Crystal & System & Functional & Remark & Result \\
\hline
missing oxygen atom near the interface of o-Hf0.5Zr0.5O2(100) on a-Al2O3 & 3.3 Å into orthorhombic Hf0.5Zr0.5O2 from interface 1, site bonded to 1 Hf + 2 Zr & HSE06 hybrid DFT & one site in one model; a metastable level; this method missed its lab check; includes rebonding & vertical 0→-1 CTL above the VBM of o-Hf0.5Zr0.5O2 5.93 eV; Franck-Condon relaxation energy in charge state -1 after the vertical transition from 0 0.71 eV; vertical -1→0 CTL above the VBM of o-Hf0.5Zr0.5O2 3.94 eV; Franck-Condon relaxation energy in charge state 0 after the vertical transition from -1 1.28 eV; mass-weighted distortion ΔQ (0/-1) 7.9 amu^½ Å \\
O interstitial defect in the vicinity of the orthorhombic Hf0.5Zr0.5O2(100)/a-SiO2 interface & 1.6 Å into the orthorhombic Hf0.5Zr0.5O2 from interface 2, bonded to 2 Hf + 1 O + 1 Zr at charge +2, bonded to 1 Hf + 2 Zr at charge -2 & HSE06 hybrid DFT & one site in one model; a metastable level; includes a wider rearrangement of the stack; the defect moves or rebonds away from this site; this method missed its lab check; includes rebonding & vertical -1→-2 CTL above the VBM of o-Hf0.5Zr0.5O2 3.49 eV; Franck-Condon relaxation energy in charge state -2 after the vertical transition from -1 2.07 eV; mass-weighted distortion ΔQ (-1/-2) 11.2 amu^½ Å \\